Calculated properties

magnesium chromite (Fd-3m) was studied in r²SCAN+rVV10, where its ρ equals 4.45 g/cc, its energy above the convex hull of competing phases equals -38 meV/atom and its cohesive energy equals 5.64 eV/atom. Measurements on MgCr2O4 (Fd-3m) find a density of 4.415 g/cm³ (picrochromite, spinel, 299 K, X-ray diffraction). LiCu2As2 (C2/m) was studied in DFT (r2SCAN), where its ρ equals 5.75 g/cc, its energy above the convex hull of competing phases equals 12 meV/atom, its cohesive energy equals 3.27 eV/atom and its D(EF) equals 0.24 per eV per atom.